SrCd<sub>3</sub>O<sub>4</sub> in Pm-3m, no. 221 | r2SCAN meta-GGA | V/N 14.0 Å3/atom
LaAl2Si2 in P-3m1, +1% biaxial strain in the (0001) plane | PET-MAD-S 1.6 (machine-learned potential) | V/N 22.1 Å3/atom